Computed values

Compound & Symmetry & Method & Density of states within about 0.2 eV of the Fermi level [states/eV per atom] & Drude plasma energy (mean over directions) [eV] & Resistivity times mean free path, ρλ (mean over directions) [10⁻¹⁶ Ω m²] \\
\hline
InSnAu$_4$ & Cmmm, no. 65 & DFT-r2SCAN & 0.321 & 7.667 & 10.19 \\